We ran PET-MAD-S 1.6 (machine-learned potential) on Hf6PtAl2 [P-62m] (at 6 GPa) (remark: without LO-TO splitting) and found that its ω_max(Γ) is 333 1/cm.